Calculated properties

compound; case; functional; remark; net Ru atom uptake per ALD cycle at 200 °C [atoms/nm²]; net Ru atom uptake per ALD cycle at 300 °C [atoms/nm²]; net Ru atom uptake per ALD cycle at 400 °C [atoms/nm²]
thermal ALD of Ru on Ru(10-11) from Ru(acac)3, then O2; doses: 10 Pa for 2 s then 100 Pa for 10 s, with 5 s purges, acac: acetylacetonate; a mean-field microkinetic model on optB88-vdW//rev-vdW-DF2 (worse than guessing on published processes); "this model missed its lab check; the precursor already loosens a ligand as it lands; the model has no sink for the precursor's carbon, so any that stays limits growth; saturation is unsure, as dense layers rebuild the surface; self-limited growth"; 1.3; 2.2; 2.5